DFT results

[r²SCAN+rVV10] Rb3PCl6 (P21/c): average net Bader charge per Rb atom = 0.87 e, average net Bader charge per P atom = 1.22 e, average net Bader charge per Cl atom = -0.64 e
[r2SCAN] Y₄Ga₂Si₅ (P2/m, no. 10): average net Bader charge per Y atom = 1.60 e, average net Bader charge per Ga atom = -0.82 e, average net Bader charge per Si atom = -0.95 e
[r2SCAN] Zr₃Pt₂In₃ (P-62m, no. 189): average net Bader charge per Zr atom = 1.60 e, average net Bader charge per Pt atom = -1.89 e, average net Bader charge per In atom = -0.34 e
[r2SCAN] Cr₃MnRh₁₂ (P4/mmm, no. 123): average net Bader charge per Cr atom = 1.04 e, average net Bader charge per Mn atom = 0.93 e, average net Bader charge per Rh atom = -0.34 e
[r2SCAN] SrNiAl3 (Pnma): average net Bader charge per Sr atom = 1.21 e, average net Bader charge per Ni atom = -3.11 e, average net Bader charge per Al atom = 0.63 e
[r2SCAN] CaBe2Ge2-type PrNi₂As₂: average net Bader charge per Pr atom = 1.60 e, average net Bader charge per Ni atom = -0.15 e, average net Bader charge per As atom = -0.65 e
[r2SCAN] BaCu₂ZrS₄ (I222, no. 23): average net Bader charge per Ba atom = 1.54 e, average net Bader charge per Cu atom = 0.39 e, average net Bader charge per Zr atom = 2.08 e, average net Bader charge per S atom = -1.10 e
[r2SCAN] Ba₃MgPt₂O₉ (P-3m1, no. 164): average net Bader charge per Ba atom = 1.59 e, average net Bader charge per Mg atom = 1.78 e, average net Bader charge per Pt atom = 1.79 e, average net Bader charge per O atom = -1.13 e
[r²SCAN+U] YWO4 (C2): average net Bader charge per Y atom = 2.29 e, average net Bader charge per W atom = 2.80 e, average net Bader charge per O atom = -1.27 e
[r²SCAN+rVV10] C12H11NO7 (P-1): average net Bader charge per C atom = 0.44 e, average net Bader charge per H atom = 0.10 e, average net Bader charge per O atom = -0.95 e, average net Bader charge per N atom = 0.35 e
[r²SCAN+U] TlBaVF₆ (P3m1, no. 156): average net Bader charge per Tl atom = 0.89 e, average net Bader charge per Ba atom = 1.76 e, average net Bader charge per V atom = 2.10 e, average net Bader charge per F atom = -0.79 e
[r²SCAN+rVV10] C₁₄H₂₂Cd₂N₆O₁₂ (P-1, no. 2): average net Bader charge per Cd atom = 1.40 e, average net Bader charge per C atom = 0.56 e, average net Bader charge per O atom = -0.92 e, average net Bader charge per N atom = -0.60 e, average net Bader charge per H atom = 0.18 e
[r2SCAN] LaMn6Sn4Ge2 (P6/mmm): average net Bader charge per La atom = 1.37 e, average net Bader charge per Mn atom = 0.39 e, average net Bader charge per Sn atom = -0.41 e, average net Bader charge per Ge atom = -1.04 e
[r2SCAN] Ba₂LaCu₃O₇ (La-123) (P4mm, no. 99): average net Bader charge per Ba atom = 1.55 e, average net Bader charge per La atom = 2.11 e, average net Bader charge per Cu atom = 1.12 e, average net Bader charge per O atom = -1.22 e
[r²SCAN+rVV10] Sr₂ZrSe₄ (Pbam, no. 55): average net Bader charge per Sr atom = 1.50 e, average net Bader charge per Zr atom = 2.11 e, average net Bader charge per Se atom = -1.28 e
[r²SCAN+rVV10] RbAsCl₆ (F-43m, no. 216): average net Bader charge per Rb atom = 0.88 e, average net Bader charge per As atom = 1.87 e, average net Bader charge per Cl atom = -0.46 e
[r2SCAN] CaPt₃P (I4mm, no. 107): average net Bader charge per Ca atom = 1.45 e, average net Bader charge per Pt atom = -0.54 e, average net Bader charge per P atom = 0.18 e
[r2SCAN] PuRh₂Au (P4/mmm, no. 123): average net Bader charge per Pu atom = 1.41 e, average net Bader charge per Rh atom = -0.40 e, average net Bader charge per Au atom = -0.61 e
[r2SCAN] La2Pt3AlSn4 (P-4m2): average net Bader charge per La atom = 1.60 e, average net Bader charge per Pt atom = -1.48 e, average net Bader charge per Al atom = 1.13 e, average net Bader charge per Sn atom = 0.03 e
[r²SCAN+rVV10] FrInTe (Cmcm, no. 63): average net Bader charge per Fr atom = 0.73 e, average net Bader charge per In atom = 0.32 e, average net Bader charge per Te atom = -1.05 e
[r2SCAN] Sc₃Zr₃TaN₈ (R-3m, no. 166): average net Bader charge per Sc atom = 1.85 e, average net Bader charge per Zr atom = 2.20 e, average net Bader charge per Ta atom = 2.51 e, average net Bader charge per N atom = -1.83 e
[r2SCAN] CrNiB (C2/m, no. 12): average net Bader charge per Cr atom = 0.93 e, average net Bader charge per Ni atom = -0.28 e, average net Bader charge per B atom = -0.66 e
[r2SCAN] La₄Y₄Sc (I4/mmm, no. 139): average net Bader charge per La atom = -0.03 e, average net Bader charge per Y atom = 0.10 e, average net Bader charge per Sc atom = -0.25 e
[r²SCAN+rVV10] Ca₃Te₂ (R-3m, no. 166): average net Bader charge per Ca atom = 1.03 e, average net Bader charge per Te atom = -1.55 e
[r2SCAN] Ta₃Mo₂B₆ (Cmmm, no. 65): average net Bader charge per Ta atom = 1.42 e, average net Bader charge per Mo atom = 0.54 e, average net Bader charge per B atom = -0.89 e
[r2SCAN] Sc₄MgFe (F-43m, no. 216): average net Bader charge per Sc atom = 1.01 e, average net Bader charge per Mg atom = -0.55 e, average net Bader charge per Fe atom = -3.06 e
[r2SCAN] K₃Pd₂O₄ (Cmcm, no. 63): average net Bader charge per K atom = 0.83 e, average net Bader charge per Pd atom = 0.84 e, average net Bader charge per O atom = -1.04 e
[r2SCAN] Cu₅Au₆Zn (P2/m, no. 10): average net Bader charge per Cu atom = 0.35 e, average net Bader charge per Au atom = -0.40 e, average net Bader charge per Zn atom = 0.65 e
[r2SCAN] Rb₂NaAl₃F₁₂ (P2₁/m, no. 11): average net Bader charge per Rb atom = 0.93 e, average net Bader charge per Na atom = 0.91 e, average net Bader charge per Al atom = 2.64 e, average net Bader charge per F atom = -0.89 e
[r²SCAN+rVV10] SrLa₃Y₂Te₆ (C2/m, no. 12): average net Bader charge per Sr atom = 1.39 e, average net Bader charge per La atom = 1.47 e, average net Bader charge per Y atom = 1.69 e, average net Bader charge per Te atom = -1.53 e
[r2SCAN] SrPt3Sb2 (C2/m): average net Bader charge per Sr atom = 1.45 e, average net Bader charge per Pt atom = -0.79 e, average net Bader charge per Sb atom = 0.46 e
[r²SCAN+rVV10] TlGeBr₃ (Pnma, no. 62): average net Bader charge per Tl atom = 0.71 e, average net Bader charge per Ge atom = 1.00 e, average net Bader charge per Br atom = -0.57 e